First-principles data

Within r2SCAN-D4/SMD//B3LYP-D4 with 12 explicit outer waters, ligand exchange in water (C$_6$H$_{15}$NO$_3$ + [Ce(H$_2$O)$_8$]³⁺ ⇌ [Ce(C$_6$H$_{15}$NO$_3$)(H$_2$O)$_5$]³⁺ + 3 H$_2$O) (ligand, in any protonation state: triethanolamine) (remark: the same calculation in ωB97M-V/SMD missed its lab check; the method's mean absolute error on like measurements is 2.9 log units; Ce's f orbital was held fixed, which can move it by several kJ/mol) is found to have a common logarithm of the equilibrium binding constant at 25 °C of 5.1.
fluorine at the Σ5 (001) twist grain boundary in face-centered cubic copper (1 solute atom per 0.64 nm²) was studied in DFT (PBEsol) (remark: only its sign in r2SCAN was checked against measurements), where its change in ideal work of separation per segregant atom, Rice-Wang thermodynamic model, segregant at its most favourable site on either fracture surface (negative if embrittling) equals -1.92 eV.
Within r2SCAN on HSE06 geometries, the Mg$_\text{Si}$–Ge$_\text{Si}$ complex in β-silicon nitride (P6$_3$/m, no. 176) (charge -1, spin 1/2, about Cs symmetry, nucleus: N with 1 Si at 1.73 Å, 1 Ge at 1.82 Å and 1 Mg at 2.00 Å, with the most spin) (remark: in a test radical the isotropic part was over 25% off the all-electron value) is found to have an isotropic part of the nitrogen-14 hyperfine tensor of 46.1 MHz and an axial part b of the ¹⁴N hyperfine interaction (A∥ = a$_{iso}$ + 2b) of 35.4 MHz.
Ti on Mg's site next to a vacancy of Mg in MgO (Fm-3m) (charge -1, spin 1/2, about Cs symmetry, nucleus: Mg with 6 O at 2.09 to 2.12 Å, 3.04 Å from the atom with the most spin, mean of 2 alike) was studied in DD-PBE0 on HSE06 geometries, where its ²⁵Mg nuclear quadrupole coupling constant equals -1.02 MHz and its spin density integrated over the atom's Voronoi cell equals 0.001 electrons.
In on Ga's site next to S on O's site in beta-Ga2O3 (C2/m) (charge +1, spin 1/2, on the O site with 3 Ga at a mean 1.91 Å and the Ga site with 6 O at a mean 2.00 Å, about C1 symmetry, nucleus: Ga with 3 O at 1.81 to 1.83 Å and 1 S at 2.23 Å, 2.23 Å from the atom with the most spin) was studied in HSE06 hybrid DFT (remark: this charge is never the stable one; the isotropic part lacks core polarization), where its principal value of A(⁶⁹Ga) closest to zero equals -36.3 MHz, its gallium-69 hyperfine parameter along the principal axis of second-strongest coupling equals -38.3 MHz and its ⁶⁹Ga A-tensor eigenvalue of largest magnitude equals -41.5 MHz.
A surface Hf atom (bonded to 6 O, and to I of the adsorbate; 1.4 Å below the adsorbate-free surface's top heavy atom; one of 4 alike) beside intact adsorbed HfI4 on bare m-HfO$_2$($\bar{1}$11) surface (adsorbate coverage of 0.76 per nm²) was studied in r2SCAN+rVV10, where its smallest bonded Hf–O distance equals 2.09 Å, its distance from Hf to its farthest bonded O neighbor equals 2.17 Å and its Hf(surface)-I(adsorbate) bond distance equals 3.03 Å.
polar orthorhombic (Pca21) ZrO$_2$ with Ga on 6.25% of the cation sites and compensating vacancies on 1.56% of the O sites (epitaxially strained to the (001) plane of the polar phase at -1% biaxial strain, in its own lowest-energy orientation, single Zr$_{30}$Ga$_2$O$_{63}$ SQS) was studied in DFT (PBEsol) (remark: not checked against measurements), where its energy relative to the polar orthorhombic Pca2_1 film equals 0.0 meV per formula unit.
Within r2SCAN meta-GGA, Y at the Σ13 (510)[001] symmetric tilt grain boundary in bcc Mo (substituting for Mo 1.3 Å from the boundary plane, one solute atom per 0.76 nm²) (remark: this method missed its lab check) is found to have an impurity segregation energy with respect to the substitutional position in bulk Mo (negative = attractive) of -0.59 eV.
Within optB88-vdW on rev-vdW-DF2 geometries, an ordered monolayer of the phosphonic acid C6H2F5O3P (R-PO(OH)2 → RPO3H* + ½ H2, R = pentafluorophenyl) on bare RuAl(110) (2.66 molecules per nm², 1 per cell) (remark: this kind of calculation missed its lab check; r2SCAN+rVV10's magnetism here may be an artefact; such changes were mostly too negative; noisy by about 0.05 eV) is found to have a ΔWF upon coating of 0.09 eV.
Within rev-vdW-DF2, SiHCl$_3$ on Ni/Si-terminated NiSi(111) with preadsorbed acac (1.9 nm⁻²) (1.54 nm² cell, acac: acetylacetonate) is found to have a longest Cl-Si bond length in the adsorbate of 2.05 Å and an intramolecular Si–H bond length of the adsorbed species of 1.47 Å.
An O atom (bonded to 4 Zn at 1.98 to 2.14 Å) in a-In-Zn-O (cation ratio In:Zn = 1:5) (defect-free quenched configuration #5) was studied in LAK on r2SCAN geometries (remark: such values missed their lab check; a learned potential made the glass; the sign means little, as η is near 1), where its ¹⁷O quadrupolar coupling constant C_Q equals -3.28 MHz.
Within PBEsol on HSE06 geometries, the Tc$_\text{Al}$ defect in α-aluminum oxide (charge -1, spin 1/2, about C3 symmetry, nucleus: Tc with 6 O at 2.07 to 2.10 Å, part of the defect and with the most spin) is found to have a spin density integrated over the atom's Voronoi cell of 0.788 electrons.